| Compound | Space group | System | Functional | Remark | Result |
|---|---|---|---|---|---|
| Ge1 In4 S4 | #205 | free carriers (electrons) | HSE06 | - | Seebeck coefficient at 600 K (doping 1e+18 per cm³) -358 μV/K; Seebeck coefficient at 600 K (doping 1e+19 per cm³) -174 μV/K; Seebeck coefficient at 600 K (doping 1e+20 per cm³) -52 μV/K |
| Ta3SBr7 | Cm | - | r2SCAN and r2SCAN+rVV10 | signs depend on the cell's orientation | Pockels coefficient (r33) -13.4 pm/V; Pockels coefficient (r51) 2.84 pm/V; Pockels coefficient (r13) 2.01 pm/V; Pockels coefficient (r31) 1.79 pm/V; Pockels coefficient (r11) 1.43 pm/V; Pockels coefficient (r42) 1.24 pm/V |
| ordered Ba1.5Sr0.5NF | #8 | - | r²SCAN | - | powder d 13.1 pm/V; largest d with pump and harmonic polarised alike 24.2 pm/V; Miller ratio 0.229 pm/V |
| As2 Ca1 In2 | #166 | - | r2SCAN+rVV10 | - | vibrational free energy (50 K) 25 meV/atom; vibrational free energy (100 K) 20 meV/atom; vibrational free energy (200 K) -3 meV/atom; vibrational free energy (298 K) -38 meV/atom; vibrational free energy (600 K) -187 meV/atom; vibrational free energy (1000 K) -444 meV/atom |
| CuF3 | P6322 | - | r²SCAN | without LO-TO splitting | highest zone-center phonon frequency 531 cm-1 |
| Sr2FeTaO6 | P21/c | at 300 K | r2SCAN+U | - | cubic forces at classical thermal displacements percent of harmonic 14; four phonon percent of heat carrying phonons scattering 15; tunnelling percent of conductivity 21 |
| Fe1 O11 P3 Si1 | #167 | at 300 K | r2SCAN+U | - | median free path (heat carriers) 34 nm; median speed (heat carriers) 3.4 km/s; median lifetime (heat carriers) 10 ps |
| defect chalcopyrite mercury gallium sulfide | - | free carriers (electrons) | r2SCAN with spin–orbit coupling | - | Seebeck coefficient at 300 K (doping 1e+18 per cm³) -300 μV/K; Seebeck coefficient at 300 K (doping 1e+19 per cm³) -126 μV/K; Seebeck coefficient at 300 K (doping 1e+20 per cm³) -34 μV/K |
| P1 S2 | #5 | - | r2SCAN+rVV10 | without LO-TO splitting | highest zone-center phonon frequency 499 cm-1 |
| elemental silicon-I | - | - | r²SCAN | - | mean linear thermal expansion (1000 K) 4.3 ppm/K; mean linear thermal expansion (1300 K) 4.3 ppm/K |
| N1 O1 Se2 Y3 | #12 | - | r²SCAN | - | highest phonon frequency 673 cm-1; highest longitudinal phonon frequency at gamma 672 cm-1; mean phonon frequency 238 cm-1; Debye temperature of the mean phonon frequency 457 K; widest phonon gap 61 cm-1; zero point energy 44.3 meV/atom |
| O7 Si2 Sr1 Zr1 | #5 | - | r²SCAN | - | largest longitudinal e 0.73 C/m²; largest longitudinal d 4.1 pC/N; largest shear d 10.4 pC/N; size of hydrostatic d 1.3 pC/N; largest longitudinal g 39.7 mV m/N; largest thickness coupling k2 2.3 % |
| beta-NiUO4 | - | at 300 K | r2SCAN+U | - | median free path (heat carriers) 22 nm; median speed (heat carriers) 2.7 km/s; median lifetime (heat carriers) 7.4 ps |
| Ag1 O8 Sc1 Te2 | #65 | at 600 K | r²SCAN | - | lattice thermal conductivity 3.2 W/(m K); isotopically pure lattice thermal conductivity 3.2 W/(m K); lattice thermal conductivity in 100 nm grains 2.8 W/(m K); lattice thermal diffusivity 1.0 mm²/s; isochoric heat capacity 3.06 MJ/(m³ K); heat capacity weighted anharmonic linewidth percent of frequency 5.7 |
| Tl3V5O14 | P31m | - | r²SCAN | - | elastic constant (C11) 140 GPa; elastic constant (C12) 75.1 GPa; elastic constant (C13) 25.5 GPa; elastic constant (C33) 25.7 GPa; elastic constant (C44) 16.0 GPa; elastic constant (C15) 0.8 GPa |
| Hf1 O6 Si2 | #15 | - | r²SCAN | - | nearest neighbours (Si–O) 1.61 Å; nearest neighbours (Hf–O) 1.96 Å |